First-principles data

With PBEsol, we obtain for Janus SnSSe (space group P3m1) (remark: doubtful: it includes the strain energy of another functional's geometry) a formation energy of -0.38 eV per atom.
Calculations on orthorhombic Ag2AuPd (space group Pmm2, orthorhombic) (under biaxial strain of -1% in the (001) plane) with EAM (force field) yield a volume of 16.2 Å³ per atom.
Calculations on palmierite-type V2Sr3O8 with PBE yield a calculated smallest direct gap of 3.833 eV. In the lab, it shows an optical gap of 3.85 eV (rhombohedral, fundamental absorption boundary, optical absorption).
Calculations on monoclinic NbTaSe5 (space group Pm, monoclinic) with r2SCAN yield a volume of 28.4 Å³ per atom.
Calculations on CaCl2-type CaBr2 (space group Pnnm, orthorhombic) (under biaxial strain of +1.2% in the (100) plane) with PBEsol yield a hole mass (harmonic mean over directions) of 0.839 m_e, an energy relative to the unstrained cell of 0.806 meV/atom and a mean in-plane stress, positive in tension of 0.376 GPa.
With PBEsol, we obtain for monoclinic Na6SiWO8 (space group P2, monoclinic) a mean electron effective mass of 3.39 electron masses.
Calculations on ScInN2 (space group Amm2) with r2SCAN yield a hole mass (harmonic mean over directions) of 0.684 m_e.
Calculations on tetragonal ZrHfGe2O8 (space group I-4, tetragonal) (under biaxial strain of +3% in the (001) plane) with HSE06@PBE yield a calculated band gap of 5.37 eV.
With SevenNet-l3i5 (machine-learned potential), we obtain for orthorhombic NbTaN2 (space group Pmmn, orthorhombic) a formation energy of -0.90 eV per atom.
With PBEsol, we obtain for monoclinic LaKSiS4 (space group P2_1/m, monoclinic) (remark: doubtful) a hole mass (harmonic mean over directions) of 0.622 m_e.
With PBEsol, we obtain for trigonal GaYN2 (space group P3m1, trigonal) a formation energy of -0.91 eV per atom.
Calculations on orthorhombic SnIn3Ag3Sb (space group Pmm2, orthorhombic) with PBEsol yield a volume of 23.0 Å³ per atom.
Calculations on orthorhombic Co2Ru2TiTa (space group Imm2, orthorhombic) with PET-OMat-S (machine-learned potential) (remark: without LO-TO splitting) yield a highest zone-center phonon frequency of 338 cm⁻¹.
With optB88-vdW, we obtain for cubic Au7Cr (space group Fm-3m, cubic) a net magnetic moment of 0.55 μB per atom.
With r²SCAN+D4, we obtain for a two-dimensional structure of InSe an electron affinity of 4.22 eV.
Calculations on Ge2ZrTiO6 (space group I4mm) with SevenNet-0 (machine-learned potential) (remark: without LO-TO splitting) yield a highest zone-center phonon frequency of 894 cm⁻¹.